DFT results

beta-GaSe, Sb dopant on a Se site (Sb_Se) / r²SCAN+rVV10 with HSE06 band edges / free-to-bound emission linewidth at 300 K (electron capture in charge state 0) 0.28 eV